| Compound | System | Theory | Shortest O–W interatomic distance [Å] | Bader charge on the oxygen solute [e] | Atomic volume of the O solute (Voronoi) [Å3] |
|---|---|---|---|---|---|
| interstitial O impurity at the asymmetric Σ75 grain boundary (3 -4 0)/(2 -11 10) of bcc W, misorientation angle 52.2° | MLIP stability rank 15/117 (rank 1 most stable), solute coverage 0.66 atoms/nm² | r²SCAN | 2.05 | -1.30 | 12.0 |